When Nb on Hf's site next to Si on Hf's site in monoclinic HfO2 (space group P21/c) (charge -1, spin 1, about C1 symmetry, nucleus: Hf with 7 O at 2.04 to 2.26 Å, 3.57 Å from the atom with the most spin) is calculated with PBEsol on HSE06 geometries (remark: hardly checked against measurements for such a metal; the isotropic part lacks core polarization), the A_iso(¹⁷⁷Hf) is 6.69 MHz and the ¹⁷⁷Hf anisotropic hyperfine parameter b (A∥ = a + 2b) is -0.20 MHz.